[GGA-PBEsol] WIr2Ti (P4/mmm): K0 = 296 GPa